DFT results

B7PAs2Sb4 (R3m, No. 160) by DFT-PBEsol -> volume 16 Å³/atom
barium metastannate (R-3, No. 148) by HSE12s -> theoretical band gap 4.7 eV [expt.: BaSnO3 (perovskite, Pm-3m): band gap = 3.1 eV]
AgAlTiTe4 (silver aluminum titanium telluride) (I-4, No. 82) by BEEF-vdW -> volume 34 Å³/atom
Mg3PtPd8 intermetallic (R-3m, No. 166) by DFT (r2SCAN) -> density 9.136 g/cm³, mean distance to the nearest neighbour 2.690 Å, lattice constant a 5.164 Å, lattice constant c 26.43 Å, mean distance from the Mg site to its first shell of neighbours 3.204 Å
Pb3TeSeI2 (Cm, No. 8) by DFT (r2SCAN) -> electron effective mass 0.50 m_e
Ru3CoAgAl4 intermetallic (Fmm2, No. 42) by DFT (r2SCAN) -> theoretical band gap 0.0 eV
ordered In0.5Al0.5N (P-4m2, No. 115), at a pressure of 2 GPa by DFT (r2SCAN) -> theoretical band gap 1.6 eV [expt.: In0.5Al0.5N (alloy, wurtzite, P63mc): optical gap = 2.56 eV (film, sputtered on sapphire, degenerate n-type 10^20-10^21 cm-3, Burstein-Moss shifted)]
PbSiOSe2 (P212121) by hybrid DFT (HSE06) -> bulk modulus 33 GPa